pristine W(110), reaction Ru(tmm)(CO)3 → C7H5O3Ru* + H* (by C-H scission; Ru(tmm)(CO)3 = tricarbonyl(trimethylenemethane)ruthenium) at a full inhibitor layer of ethanol (bound by EtOH → C2H5O* + ½ H2; 6.7 per nm²), less one molecule per cell,, A = 1.48 nm² per cell by r²SCAN+rVV10 (remark: not checked against measurements; other bonds change too; the inhibitors move aside, over an unknown barrier; the reference layer relaxed to a lower form) → E_TS relative to the separated reactants 0.30 eV, surface reaction barrier starting from the adsorbed state 0.71 eV, ΔE_TS = E_TS(with inhibitor) − E_TS(without inhibitor), best site on each surface 6.07 eV, reaction energy before product desorption, relative to the separated reactants -0.21 eV
pristine RuAl(110), surface Ru atom (bonded to 6 Al and 4 Ru, and to Zn of the adsorbate; level with the adsorbate-free surface's top heavy atom; one of 2 alike) beside reacted ZnMe2 (split into CH3Zn (on Ru) and CH3 (on Al and Ru)), adsorbed at an areal density of 1.00/nm² by r²SCAN ΔSCF on r²SCAN+rVV10 geometries (remark: its lab check passed, but had no case like this; other products may be lower) → Ru 3d5/2 core-level shift with respect to the substrate line -0.10 eV, Ru 3d5/2 initial-state shift vs. the substrate line -0.01 eV, Ru 3d5/2 core-level shift from the substrate line (final-state part only) -0.09 eV
low-density amorphous InGaZnO4 (4.75 g/cm³), O atom (bonded to 1 In, 1 Ga and 1 Zn; to 2 In, 1 Ga and 1 Zn without the defect; 3.82 Å from the defect) at an O vacancy (charge +2; the missing O was bonded to 3 In and 1 Ga; nearest metals In at 2.0 Å, Ga at 2.2 Å, In at 2.4 Å, In at 2.8 Å and Zn at 3.5 Å) by r2SCAN (remark: not checked against measurements; a learned potential made the glass; without the cell's charged background, about 0.2 eV higher per unit of positive charge; with the core hole its sign may differ) → initial-state oxygen 1s core-electron binding energy minus its mean value in the film without defects -0.27 eV, initial-state chemical shift of the O 1s XPS binding energy from the same atom's defect-free value -0.09 eV
m-zirconium oxide, Mn-for-Zr substitution, using elemental reference phases for the atomic chemical potentials by rev-vdW-DF2 with HSE06 band edges (remark: not checked against measurements) → midgap formation energy 6.40 eV, favored charge state for the Fermi level at the gap center 0.00 e
cleavage of the Si–N bond of the silicon nitride cluster model Si(OH)3-NH2 by H3PO4 in aqueous solution, 1 further explicit water, etchant at 1 mol/L, associative path by ωB97M-V/C-PCM//B3LYP-D4 (remark: this method missed its lab check; the change with temperature is unreliable; ωB97M-V's Si-N barriers are far below those from measured etch rates) → log10 of the reaction rate per bond in 1/s from the Eyring equation at 80 °C with 1 M etchant 10.4, log10 of the reaction rate per bond in 1/s from the Eyring equation at 160 °C with 1 M etchant 10.0
m-hafnium dioxide, Os-for-Hf substitution, net spin moment: 2 μB for charge +2, 3 μB for charge +1 by r2SCAN → total mass-weighted distortion ΔQ (+2/+1) 4.42 amu^½ Å, peak atomic displacement for the +2/+1 charge-state pair 0.42 Å
a single In adatom on Cu(111) by r²SCAN+rVV10 (remark: this method missed its lab check on metal adatoms) → energy of adsorption from the free atom (negative for stable adsorption) -2.927 eV
a-In–Ga–Zn–O with cation ratio In:Ga:Zn = 4:2:3, O atom (neighbours Ga at 1.87 Å (which has 4 O), Zn at 2.04 Å (4 O), In at 2.19 Å (6 O), In at 2.23 Å (6 O); 2.38 Å from the defect) at interstitial H (charge -1; as H on metal; nearest metals In at 1.8 Å, Zn at 1.8 Å, Ga at 2.8 Å, In at 2.9 Å and Zn at 3.0 Å) by r2SCAN (remark: such values missed their lab check; a learned potential made the glass; usually not the lowest form at this charge) → oxygen-17 quadrupolar coupling C_Q -1.75 MHz, asymmetry parameter η of the electric field gradient tensor 0.45
a free-standing (001) film of 6 cation layers cut from polar orthorhombic (Pca21) Hf0.5Zr0.5O2, polar axis c, Hf and Zr in alternate planes, with 3 H2O taken up on each face and 1 × (H⁺ taken off on the positive face and H⁺ added on the negative face) per 26 Å² cell by PBEsol on r²SCAN+rVV10 geometries (remark: not checked against measurements; some molecules are loosely bound and turn easily; sensitive to the arrangement of H) → E_vac at the face with positive polarisation charge referenced to E_vac at the face with negative polarisation charge 0.90 eV
Si3N4 (trisilicon tetranitride), struck N lattice atom, β-Si3N4 structure, on a threefold axis, bonded to 3 Si, 182-atom cell at 0 K, kicked along [-0.73 0.22 0.51 1], 40° from pointing at a bonded neighbour, on a line that passes 0.4 Å from the Si atom 4.3 Å ahead, one trajectory after a recoil of 15.7 eV by RPBE on r²SCAN geometries (remark: not checked against measurements) → maximum potential energy along the trajectory relative to the perfect crystal 11.99 eV
amorphous SiCN:H dielectric whose H atomic fraction is 39% (represented by Si36N22C28H54), reaction Si-N + HF → Si-F + H-N of one molecule with one Si-N bond, at the bond site of the lowest-energy saddle point identified by r²SCAN+rVV10 (remark: barely checked against measurements; the glass is a bond-switching model; probably about 0.2 eV too low, to judge by coupled cluster on molecules; the molecule may have easier ways to react) → barrier height from the molecule's lowest-energy configuration adjacent to the bond 0.41 eV
amorphous In-Zn-O with In:Zn = 1:2, In atom (neighbours O at 2.03, 2.15, 2.23 and 2.23 Å; H at 1.79 Å; nearest metal Zn at 2.87 Å; 1.79 Å from the defect) at an O vacancy holding one H (charge -1; as H on metal; the missing O was bonded to 4 In; nearest metals In at 1.9 Å, In at 2.2 Å, In at 2.3 Å, In at 2.7 Å and Zn at 2.9 Å) by HSE06 ΔSCF on r²SCAN geometries (remark: not checked against measurements; a learned potential made the glass; it may ionize in a larger cell; metals trap two of the electrons, and in HSE06 such forms are almost never as stable as charge +1; without the cell's charged background, about 0.2 eV higher per unit of positive charge) → In 3d chemical shift in binding energy, referenced to the average of all In sites in the defect-free film -0.05 eV
single Mo atom adsorbed on Mo(110) with 23.2 preadsorbed B atoms per nm², in-plane cell area 1.12 nm² by rev-vdW-DF2 (remark: this method missed its lab check on clean surfaces) → formation energy referenced to solid Mo -0.56 eV, change in E_ads with respect to the pristine surface (positive = less strongly bound) -1.68 eV
Ga-doped Ge (Fd-3m, 8.1×10²⁰ cm⁻³, 1.85 at.% substitutional Ga), periodic charge-neutral doping, pristine r2SCAN lattice constants, SOC not included, using the L-valley conduction band edge by HSE06 on r²SCAN geometries (remark: not checked against measurements) → energy of the zone-centre electron valley measured from the conduction-band edge, without doping -0.035 eV, conduction valley shift (E_Γ − E_c)_doped − (E_Γ − E_c)_undoped 0.016 eV, energy of the Δ valley (0.81 of the way from Γ to X) above the conduction band minimum in the undoped host 0.318 eV, Δ-valley shift with respect to the CB edge due to doping (valley at 0.81 of Γ→X) -0.009 eV
NbBr3 on the Si-terminated (10-12) surface of NbSi2 by detailed balance with unit sticking on RPBE//rev-vdW-DF2 (remark: the same calculation in rev-vdW-DF2 missed its lab check on binding energies; the surface itself rearranges) → lg(k_des/s⁻¹) at T = 200 °C -13.2, lg(k_des/s⁻¹) at T = 300 °C -7.6, lg(k_des/s⁻¹) at T = 400 °C -3.7
amorphous SiO2 with 4.1 OH per nm², reaction O-H* + Mo(NtBu)2(NMe2)2 → O-Mo(NtBu)2(NMe2)* + HNMe2 (Mo(NtBu)2(NMe2)2 = bis(tert-butylimido)bis(dimethylamido)molybdenum) at a full inhibitor layer of butylphosphonic acid (bound by BuPO3H2 + OH* → PC4H10O3* + H2O; 3.4 per nm²), 1.45 nm² cell by r²SCAN+rVV10 (remark: not checked against measurements; from a constrained structure, not a true saddle; one patch of a glass that a learned potential made; the slab has a lower form) → E_TS relative to the separated reactants 3.82 eV, surface reaction barrier starting from the adsorbed state 4.76 eV
capture of a free electron by vapor-phase Ru(C2H4)(CO)3 with dissociation to Ru(C2H4)(CO)2⁻ + CO by r²SCAN-D4//ωB97X-D3(BJ) (remark: not checked against measurements) → 0 K thermochemical limit for the reaction 0.19 eV
monoclinic (P21/c) HfO2 with Ti on 6.25% of the cation sites, clamped to the polar phase's (001) plane at +1% biaxial strain, in its own lowest orientation, one quasi-random Hf30Ti2O64 cell by PBEsol (remark: not checked against measurements) → shortest edge length of the pseudo-cubic unit cell 5.049 Å, intermediate pseudocubic lattice constant 5.208 Å, longest pseudocubic lattice constant 5.271 Å
bare Rh(111) surface, C atom (in C6H14NSi; bonded to H, N and 2 C; one of 2 alike) of reacted SiH3(NiPr2) (split into C6H14NSi (on Rh) and 3 × H (on Rh)), adsorbed at an areal density of 1.01/nm² by r²SCAN ΔSCF on r²SCAN+rVV10 geometries (remark: not checked against measurements; other products may be lower) → initial-state part of the C 1s shift (relative to C bonded to H, N and 2 C in gaseous SiH3(NiPr2), after adding the adsorbate-free surface's work function) 1.10 eV
the aqueous equilibrium [Si(OH)4] + C2H5NO2 ⇌ [Si(C2H4NO2)(OH)3] + H2O, ligand, in any protonation state: acetohydroxamate by ωB97M-V/SMD//B3LYP-D4 with 12 explicit outer waters (remark: not checked against measurements, and ωB97M-V/SMD's mean absolute error on binding constants is 1.8 log units) → decadic logarithm of K_eq at 25 °C -1.7, Δ_rG° at 25 °C 9.6 kJ/mol
H⁻ production by DEA to gas-phase AsHBr2 with AsBr2 as the neutral fragment by B2GP-PLYP-D3(BJ)//ωB97X-D3(BJ) (remark: not checked against measurements) → 0 K thermochemical limit for the reaction 2.14 eV
amorphous Al2O3 surface bearing 7.2 OH groups per nm², reaction OH* + tBuCOOH → O2CtBu* + H2O (tBuCOOH = pivalic acid), A = 1.11 nm², P = 10 Pa by transition-state theory on optB88-vdW//r²SCAN+rVV10 (remark: r2SCAN+rVV10 missed its lab check on sticking probabilities; includes a surface proton's move; one patch of a glass that a learned potential made; other bonds change too; the slab has a lower form; with estimated vibrations) → log10(r_net / s⁻¹) per site at 150 °C, competing reactions neglected 1.2, log10(r_net / s⁻¹) per site at 250 °C, competing reactions neglected 3.8, log10(r_net / s⁻¹) per site at 350 °C, competing reactions neglected 3.9, log10(r_net / s⁻¹) per site at 450 °C, competing reactions neglected 3.6
a-In–Ga–Zn–O with cation ratio In:Ga:Zn = 1:1:4, Zn atom (bonded to 4 O at 1.95 to 2.06 Å), melt-quench model no. 1, without defects by r²SCAN with semicore states (remark: such values missed their lab check; a learned potential made the glass; the sign means little, as η is near 1) → ⁶⁷Zn quadrupole coupling constant (C_Q) 11.3 MHz
one N atom replacing one O atom in amorphous In-Ga-Zn oxide (In:Ga:Zn atomic ratio 3:2:1), in place of an O atom that was bonded to Ga at 1.85 and 1.97 Å and In at 2.25 and 2.63 Å, Fermi level at the bottom of the conduction band, with 1/2 N2 and 1/2 O2 as references by DD-PBE0 (remark: a learned potential made the glass; not checked against measurements, and a related check on crystals missed; a single hole may be bound too weakly; one site in one model) → formation energy at charge 0 4.58 eV